DFT (LDA) predicts that Sn<sub>4</sub>C<sub>3</sub>Ge (space group P3m1) (uniaxial [1-100] strain of +2%) has an average DOS within approximately ±0.2 eV of the Fermi level of 0.197 states/eV per atom. PBE0@PBE gives SnCdO<sub>2</sub> (space group P2<sub>1</sub>/m) (same cell size and shape as SnZnO<sub>2</sub>) a computed minimum direct band gap of 2.150 eV. PET-MAD-S 1.6+D3(BJ) (machine-learned potential) predicts that ordered In<sub>0.5</sub>Ga<sub>0.25</sub>Al<sub>0.25</sub>As (space group Cm) has a formation energy from the elements of -0.43 eV atom⁻¹. HSE06@PBE gives SbSeBr (space group Pnma) (on the lattice of SbSBr) a computed E<sub>g</sub> of 1.58 eV. Measurements on unstrained SbSeBr (SbSI type, Pnma) find a band gap of 1.84 eV.